Task: estimate the r2SCAN meta-GGA result for Ca3LaRh4Sn8 in No. 8 (external pressure of 3 GPa).
Answer: DOS near E_F (about ±0.4 eV) 0.362 states/eV per atom

Task: estimate the DFT (PBEsol) result for Ca3FeRuSe8 in R3m.
Answer: DOS near E_F (about ±0.4 eV) 0.564 states/eV per atom, spin polarization near the Fermi level -11.02 % and maximum local spin moment 2.644 Bohr magnetons

Q: What does DFT (PBEsol) give for Fe2Ni9As in No. 123 (external pressure of 5 GPa)?
A: The DOS near E_F (about ±0.4 eV) is 0.892 states/eV per atom, the spin polarization near the Fermi level is -45.38 %, the maximum local spin moment is 2.840 Bohr magnetons, the E_MCA (positive: easy axis, negative: easy plane) is 0.005 meV per atom, the K_MCA (> 0 for an easy axis) is 0.075 MJ/m³ and the orbital moment of the most magnetic element is 0.051 Bohr magnetons.

Q: What does DFT-LDA give for 4Hc-tantalum(IV) selenide (-0.5% (0001) biaxial strain)?
A: The DOS near E_F (about ±0.4 eV) is 0.677 states/eV per atom.

Task: estimate the DFT-LDA result for Ru2CuAl6 in No. 15 (-1.5% axial strain in the [010] direction).
Answer: DOS near E_F (about ±0.4 eV) 0.469 states/eV per atom

Task: estimate the DFT (PBEsol) result for ScTiPbN in No. 164 (P-3m1 chemical order, 17% hetero-pairs).
Answer: DOS near E_F (about ±0.4 eV) 0.514 states/eV per atom and energy per atom referenced to the P-3m1-ordered phase with 0% unlike pairs 6.644 meV per atom

Task: estimate the r2SCAN meta-GGA result for SrLi2Y3S6 in No. 12.
Answer: DOS near E_F (about ±0.4 eV) 0.235 states/eV per atom, Voigt–Reuss–Hill shear modulus 36.72 GPa, polycrystalline Young's modulus (Hill) 90.90 GPa, Voigt-Reuss-Hill Poisson ratio ν_VRH 0.238, polycrystalline P-wave velocity 5.500 km s⁻¹ and transverse acoustic velocity v_T in polycrystalline form 3.226 km s⁻¹

Task: estimate the DFT (PBEsol) result for YRu4Si6 in No. 121 (-1.5% axial strain in the [110] direction).
Answer: DOS near E_F (about ±0.4 eV) 0.352 states/eV per atom, strain energy 2.389 meV per atom and longitudinal stress in uniaxial tension (+) or compression (−) -3.278 GPa

Q: What does r2SCAN meta-GGA give for Ga2Al4N3As3 in Cm?
A: The DOS near E_F (about ±0.4 eV) is 0.043 states/eV per atom.

Q: What does r2SCAN meta-GGA give for ZrTaCSn in No. 156?
A: The DOS near E_F (about ±0.4 eV) is 0.437 states/eV per atom.

Task: estimate the revTPSS result for Cd6STeSe4 in No. 12.
Answer: DOS near E_F (about ±0.4 eV) 0.313 states/eV per atom

Q: What does AM05 give for CaScMn2Ge2 in No. 164 (up-up-down spin configuration)?
A: The DOS near E_F (about ±0.4 eV) is 0.862 states/eV per atom, the spin polarization near the Fermi level is -19.05 %, the maximum local spin moment is 3.054 Bohr magnetons and the E − E(FM start) is 26.80 meV per Mn atom.

Task: estimate the DFT (PBEsol) result for Ti4Co2AgIn4 in P2/m (-1.2% biaxial strain in the (001) plane) (remark: doubtful: the average over energy may be far from the value at the Fermi level itself, and can even change the other way).
Answer: DOS near E_F (about ±0.4 eV) 0.725 states/eV per atom

Q: What does r2SCAN meta-GGA give for Ba2FeO5 in No. 107 (up-up-down spin configuration) (remark: doubtful: the cells may be in different spin or electronic states, so their differences needn't come from the stated change)?
A: The DOS near E_F (about ±0.4 eV) is 0.503 states/eV per atom, the spin polarization near the Fermi level is 16.64 %, the maximum local spin moment is 2.139 Bohr magnetons and the total energy with respect to the ferromagnetically initialised state is -0.022 meV per Fe atom.

Q: What does WC give for NiVO4 in No. 13 (external pressure of 3 GPa)?
A: The DOS near E_F (about ±0.4 eV) is 0.418 states/eV per atom, the spin polarization near the Fermi level is 40.11 % and the maximum local spin moment is 0.690 Bohr magnetons.

Q: What does r2SCAN meta-GGA give for CoPdAu2In in P3m1 (-2% uniaxial strain along [0001])?
A: The DOS near E_F (about ±0.4 eV) is 0.464 states/eV per atom, the maximum local spin moment is 2.145 Bohr magnetons, the strain energy is 3.116 meV per atom and the longitudinal stress in uniaxial tension (+) or compression (−) is -3.056 GPa.